First-principles data

Crystal	System	Method	Remark	Result
amorphous ternary oxide containing gallium and zinc in a mole ratio of 1 to 1	O atom (bonded to 2 Ga and 1 Zn; 3.72 Å from the defect) at an O vacancy (charge +2; the missing O was bonded to 1 Ga and 2 Zn; nearest metals Zn at 2.5 Å, Zn at 2.5 Å, Ga at 2.8 Å, Ga at 3.1 Å and Ga at 3.4 Å)	HSE06 on r2SCAN geometries	such values missed their lab check; a learned potential made the glass; includes a lasting rearrangement of the glass	C_Q(¹⁷O) 5.71 MHz
amorphous In-Ga oxide (In:Ga = 1:2)	O atom (bonded to 2 In and 1 Ga; 2.96 Å from the defect) at an O vacancy (charge +2; the missing O was bonded to 1 In and 2 Ga; nearest metals In at 2.4 Å, Ga at 2.5 Å, Ga at 2.6 Å, Ga at 2.8 Å and Ga at 3.2 Å)	LAK on r2SCAN geometries	such values missed their lab check; a learned potential made the glass; includes a lasting rearrangement of the glass	C_Q(¹⁷O) 5.63 MHz
amorphous multicomponent oxide with In, Ga and Zn cations in a mole ratio of 3:2:1	O atom (bonded to 2 In and 1 Ga; 3.26 Å from the defect) at an O vacancy holding one H (charge +1; as H on metal; the missing O was bonded to 3 In; nearest metals In at 2.0 Å, In at 2.5 Å, In at 3.2 Å, In at 3.3 Å and Ga at 3.5 Å)	HSE06 on r2SCAN geometries	such values missed their lab check; a learned potential made the glass; the sign means little, as η is near 1	C_Q(¹⁷O) 5.33 MHz
amorphous ternary oxide containing indium and zinc in a mole ratio of 2 to 1	O atom (of a hydroxyl; neighbours Zn at 1.91 Å (which has 4 O), In at 2.30 Å (6 O); H at 0.976 Å; 0.98 Å from the defect) at interstitial H (charge +1; as a hydroxyl; nearest metals Zn at 2.4 Å, In at 2.6 Å, In at 2.8 Å, In at 2.9 Å and In at 3.0 Å)	DFT-r2SCAN	such values missed their lab check; a learned potential made the glass; the structure isn't a minimum in HSE06; the sign means little, as η is near 1	C_Q(¹⁷O) 5.94 MHz; asymmetry parameter of the nuclear quadrupole interaction 0.80
amorphous ternary oxide containing indium and gallium in a mole ratio of 1 to 5	O atom (bonded to 1 In and 2 Ga; 3.93 Å from the defect) at an O vacancy (charge 0; the missing O was bonded to 1 In and 2 Ga; nearest metals Ga at 1.4 Å, In at 2.0 Å, Ga at 2.7 Å, Ga at 2.9 Å and Ga at 3.3 Å)	DFT-r2SCAN	such values missed their lab check; a learned potential made the glass	C_Q(¹⁷O) 5.84 MHz; asymmetry parameter of the nuclear quadrupole interaction 0.73
amorphous Ga-Zn oxide (Ga:Zn = 1:2)	O atom (neighbours Zn at 1.89 Å (which has 4 O), Zn at 1.92 Å (4 O), Zn at 2.00 Å (4 O), Zn at 2.13 Å (3 O); 3.31 Å from the defect) at an O vacancy (charge 0; the missing O was bonded to 1 Ga and 2 Zn; nearest metals Zn at 1.6 Å, Zn at 1.6 Å, Ga at 1.6 Å, Zn at 3.3 Å and Zn at 3.4 Å)	LAK on r2SCAN geometries	such values missed their lab check; a learned potential made the glass; the sign means little, as η is near 1	C_Q(¹⁷O) -1.23 MHz; asymmetry parameter of the nuclear quadrupole interaction 0.84
amorphous ternary oxide containing gallium and zinc in a mole ratio of 5 to 1	O atom (bonded to 3 Ga; 2.87 Å from the defect) at an O vacancy holding one H (charge +1; as H on metal; the missing O was bonded to 3 Ga; nearest metals Ga at 1.9 Å, Ga at 2.0 Å, Ga at 2.1 Å, Ga at 3.0 Å and Ga at 3.5 Å)	HSE06 on r2SCAN geometries	such values missed their lab check; a learned potential made the glass	C_Q(¹⁷O) 4.36 MHz
amorphous multicomponent oxide with In, Ga and Zn cations in a mole ratio of 2:3:1	O atom (bonded to 2 In and 1 Ga; 3.97 Å from the defect) at an O vacancy (charge 0; the missing O was bonded to 2 In and 2 Ga; nearest metals In at 1.9 Å, Ga at 1.9 Å, Ga at 2.4 Å, In at 2.4 Å and In at 3.6 Å)	DFT-r2SCAN	such values missed their lab check; a learned potential made the glass	C_Q(¹⁷O) 3.83 MHz; asymmetry parameter of the nuclear quadrupole interaction 0.84
amorphous ternary oxide containing indium and gallium in a mole ratio of 1 to 1	O atom (bonded to 2 In and 1 Ga; 2.68 Å from the defect) at an O vacancy holding one H (charge +1; as H on metal; the missing O was bonded to 3 In and 1 Ga; nearest metals Ga at 1.9 Å, In at 2.3 Å, In at 2.6 Å, In at 2.7 Å and Ga at 3.6 Å)	LAK on r2SCAN geometries	such values missed their lab check; a learned potential made the glass	C_Q(¹⁷O) 4.81 MHz
amorphous multicomponent oxide with In, Ga and Zn cations in a mole ratio of 1:3:2	O atom (bonded to 2 Ga and 1 Zn at 1.80 to 1.98 Å), defect-free, quenched sample 6	DFT-r2SCAN	such values missed their lab check; a learned potential made the glass	C_Q(¹⁷O) 3.91 MHz; asymmetry parameter of the nuclear quadrupole interaction 0.72
amorphous multicomponent oxide with In, Ga and Zn cations in a mole ratio of 3:1:1	O atom (bonded to 3 In and 1 Zn; 3.44 Å from the defect) at an O vacancy with one H 3.9 Å away (charge -1; as H on metal; the missing O was bonded to 2 In and 1 Zn; the metals nearest to the vacant site are Ga at 1.1 Å, Zn at 1.8 Å, Zn at 2.0 Å, In at 3.3 Å and Zn at 3.4 Å)	DFT-r2SCAN	such values missed their lab check; a learned potential made the glass; it may ionize in a larger cell; metals trap two of the electrons, and in HSE06 such forms are almost never as stable as charge +1	C_Q(¹⁷O) -1.80 MHz; asymmetry parameter of the nuclear quadrupole interaction 0.47
amorphous ternary oxide containing indium and gallium in a mole ratio of 2 to 1	O atom (bonded to 1 In and 2 Ga; 3.11 Å from the defect) at an O vacancy (charge 0; the missing O was bonded to 2 In and 1 Ga; nearest metals Ga at 1.6 Å, In at 1.9 Å, In at 2.6 Å, Ga at 3.1 Å and In at 3.6 Å)	DFT-r2SCAN	such values missed their lab check; a learned potential made the glass	C_Q(¹⁷O) 4.68 MHz; asymmetry parameter of the nuclear quadrupole interaction 0.23
amorphous Ga-Zn oxide (Ga:Zn = 2:1)	O atom (bonded to 2 Ga and 2 Zn; 2.76 Å from the defect) at interstitial H (charge -1; as a hydroxyl; nearest metals Ga at 2.4 Å, Zn at 2.7 Å, Ga at 2.8 Å, Ga at 3.0 Å and Ga at 3.0 Å)	LAK on r2SCAN geometries	such values missed their lab check; a learned potential made the glass; metals trap two of the electrons	C_Q(¹⁷O) -2.98 MHz
amorphous In-Zn oxide (In:Zn = 5:1)	O atom (bonded to 2 In and 2 Zn; 2.64 Å from the defect) at interstitial H (charge +1; as a hydroxyl; nearest metals Zn at 2.3 Å, Zn at 2.3 Å, In at 2.5 Å, In at 2.6 Å and In at 2.7 Å)	DFT-r2SCAN	such values missed their lab check; a learned potential made the glass	C_Q(¹⁷O) -0.98 MHz; asymmetry parameter of the nuclear quadrupole interaction 0.58
Ga2O3 in the amorphous state	O atom (bonded to 3 Ga; 3.56 Å from the defect) at interstitial H (charge +1; as a hydroxyl; nearest metals Ga at 2.5 Å, Ga at 2.5 Å, Ga at 2.6 Å, Ga at 2.8 Å and Ga at 2.8 Å)	LAK on r2SCAN geometries	such values missed their lab check; a learned potential made the glass	C_Q(¹⁷O) 5.01 MHz
amorphous multicomponent oxide with In, Ga and Zn cations in a mole ratio of 1:1:2	O atom (bonded to 2 Ga and 1 Zn; 2.83 Å from the defect) at interstitial H (charge +1; as a hydroxyl; nearest metals Zn at 2.4 Å, Zn at 2.6 Å, Ga at 2.6 Å, In at 2.8 Å and Ga at 2.8 Å)	HSE06 on r2SCAN geometries	such values missed their lab check; a learned potential made the glass	C_Q(¹⁷O) 5.77 MHz
amorphous ternary oxide containing gallium and zinc in a mole ratio of 1 to 5	O atom (bonded to 1 Ga and 3 Zn; 2.97 Å from the defect) at interstitial H (charge -1; as H on metal; nearest metals Zn at 1.6 Å, Zn at 1.7 Å, Zn at 2.4 Å, Zn at 2.4 Å and Zn at 3.0 Å)	LAK on r2SCAN geometries	such values missed their lab check; a learned potential made the glass; usually not the lowest form at this charge	C_Q(¹⁷O) -2.52 MHz
low-density amorphous InGaZnO4 (5.53 g/cm³)	O atom (bonded to 1 Ga and 2 Zn; 2.67 Å from the defect) at an O vacancy with one H 2.7 Å away (charge -1; as H on metal; the missing O was bonded to 1 Ga and 2 Zn; the metals nearest to the vacant site are Ga at 1.4 Å, Zn at 1.8 Å, Ga at 2.9 Å, Zn at 3.4 Å and Ga at 3.7 Å)	DFT-r2SCAN	such values missed their lab check; a learned potential made the glass; metals trap two of the electrons, and in HSE06 such forms are almost never as stable as charge +1	C_Q(¹⁷O) 3.98 MHz; asymmetry parameter of the nuclear quadrupole interaction 0.62
amorphous In-Zn oxide (In:Zn = 1:5)	O atom (bonded to 3 Zn; to 4 Zn without the defect; 3.20 Å from the defect) at an O vacancy holding one H (charge +1; as H on metal; the missing O was bonded to 4 Zn; nearest metals Zn at 1.9 Å, Zn at 2.0 Å, Zn at 2.1 Å, Zn at 2.1 Å and Zn at 3.5 Å)	DFT-r2SCAN	such values missed their lab check; a learned potential made the glass	C_Q(¹⁷O) 4.53 MHz; asymmetry parameter of the nuclear quadrupole interaction 0.32
amorphous ternary oxide containing indium and zinc in a mole ratio of 1 to 2	O atom (bonded to 4 Zn; to 5 Zn without the defect; 2.88 Å from the defect) at an O vacancy holding one H (charge -1; as H on metal; the missing O was bonded to 4 Zn; nearest metals Zn at 1.7 Å, Zn at 1.8 Å, Zn at 2.3 Å, Zn at 3.2 Å and Zn at 3.4 Å)	DFT-r2SCAN	such values missed their lab check; a learned potential made the glass; it may ionize in a larger cell; metals trap two of the electrons, and in HSE06 such forms are almost never as stable as charge +1; includes a lasting rearrangement of the glass	C_Q(¹⁷O) 5.74 MHz; asymmetry parameter of the nuclear quadrupole interaction 0.44
amorphous multicomponent oxide with In, Ga and Zn cations in a mole ratio of 1:4:1	O atom (bonded to 2 Ga and 1 Zn; 2.56 Å from the defect) at interstitial H (charge +1; as a hydroxyl; nearest metals Ga at 2.2 Å, Zn at 2.4 Å, Ga at 2.7 Å, In at 2.8 Å and In at 2.9 Å)	LAK on r2SCAN geometries	such values missed their lab check; a learned potential made the glass	C_Q(¹⁷O) 3.44 MHz
amorphous multicomponent oxide with In, Ga and Zn cations in a mole ratio of 2:1:3	O atom (bonded to 2 In and 2 Zn; 2.86 Å from the defect) at an O vacancy (charge +2; the missing O was bonded to 2 In and 1 Zn; nearest metals Zn at 2.4 Å, Zn at 2.6 Å, In at 2.7 Å, In at 3.0 Å and In at 3.1 Å)	LAK on r2SCAN geometries	such values missed their lab check; a learned potential made the glass	C_Q(¹⁷O) 3.19 MHz
amorphous multicomponent oxide with In, Ga and Zn cations in a mole ratio of 10:1:1	O atom (bonded to 3 In at 2.02 to 2.16 Å), defect-free, quenched sample 7	DFT-r2SCAN	such values missed their lab check; a learned potential made the glass; the sign means little, as η is near 1	C_Q(¹⁷O) 5.07 MHz; asymmetry parameter of the nuclear quadrupole interaction 0.96